First-principles data

r2SCAN gives Hg (space group P6/mmm) (no spin) a formation energy of -0.01 eV per atom.

r²SCAN+rVV10 gives ilmenite MgSnO3 a formation energy of -2.38 eV per atom.